First-principles data

HSE03 predicts that the (100) face of TiO2(B) (11.7 Å thick film) has a CBM depth below vacuum of 4.29 eV. In experiments on TiO2 (phase not stated), the electron affinity is 4.2 eV (approximate, solar cell photoanode).

GGA-PBE predicts that a (110)-oriented cubic BN surface (6.4 Å thick film) has a CBM depth below vacuum of 4.32 eV. In the lab, BN (cubic, F-43m) shows an electron affinity of -0.3 eV.

GGA-PBEsol predicts that a (100)-oriented tetragonal Cd3Hg2Te5 surface (I-4m2) (6.9 Å thick film) has a CBM depth below vacuum of 4.02 eV.

rev-vdW-DF2 gives a 2D sheet of Al2PBr a CBM depth below vacuum of 4.56 eV.

LDA gives a (11-20)-oriented 2H-GaP surface (7.6 Å thick film) a CBM depth below vacuum of 4.09 eV. As measured, GaP (F-43m) has an electron affinity of 3.61 eV.

LDA predicts that a 2D sheet of 3R-MoSe2 (R3m) (layer count 2) (remark: doubtful) has a CBM depth below vacuum of 4.25 eV.

r²SCAN predicts that a (11-20)-oriented trigonal Ge3Sn surface (P3m1) (6.2 Å layer with hydrogen surface passivation) has a CBM depth below vacuum of 3.08 eV.

GGA-PBEsol gives a (11-20)-oriented rhombohedral Cd2HgZn2S5 surface (R3m) (4.0 Å thick film) a CBM depth below vacuum of 3.82 eV.